DFT results

amorphous InGaZnO4 generated with a cooling rate of 270 K/ps, Ga atom (bonded to 4 O; 3.26 Å from the defect) at an O vacancy (charge +2; the missing O was bonded to 1 In and 3 Zn; nearest metals Zn at 1.9 Å, Zn at 2.1 Å, In at 2.6 Å, Zn at 2.9 Å and Ga at 3.3 Å) by DFT-r2SCAN (remark: such values missed their lab check; a learned potential made the glass; includes a lasting rearrangement of the glass; the sign means little, as η is near 1) => NQCC C_Q for Ga-71 -15.7 MHz, asymmetry ηQ of the quadrupole coupling tensor 0.98